At the one-shot HSE06 on r2SCAN+rVV10 orbitals and geometries level, a free-standing (100) film of 6 cation layers cut from monoclinic (P21/c) ZrO2 (with 2 NH3 taken up on each face per 28 Å² cell) (remark: not checked against measurements) shows a surface energy (mean of both faces, relative to the crystal and free NH3 at 0 K) of 0.58 J/m2, an energy relative to the bulk monoclinic (P21/c) phase and free NH3 at 0 K of 166.3 meV per cation and an energy change from the bare film (per NH3 taken up, negative if favorable) of -0.907 eV.
According to LDA on r2SCAN+rVV10 geometries, an unsupported (010) nanosheet comprising 6 cationic layers of m-HfO2 (P21/c) (under +1.5% biaxial strain, clean surfaces) (remark: not checked against measurements) has a surface energy (mean of both faces, relative to the equally strained crystal) of 1.82 J/m2, an energy relative to the bulk monoclinic (P21/c) phase without strain of 538.5 meV per cation, an energy of the equally strained crystal that it was cut from relative to the bulk monoclinic (P21/c) phase without strain of 25.3 meV per cation and a magnitude of the difference between its faces' vacuum levels of 0.00 eV.
At the r2SCAN on r2SCAN+rVV10 geometries level, a free-standing (112) film of 8 cation layers cut from tetragonal (P42/nmc) Hf0.5Zr0.5O2 (indexed on a 3.6 × 3.6 × 5.2 Å cell, Hf and Zr in alternate planes, with 1 × (O replaced by NH) on each face per 37 Å² cell) (remark: not checked against measurements; it may have no barrier to the lower form; only metastable) shows a surface energy (mean of both faces, relative to the crystal and free NH3 and H2O at 0 K) of 2.15 J/m2 and an energy relative to the bulk monoclinic (P21/c) phase and free NH3 and H2O at 0 K of 729.9 meV per cation.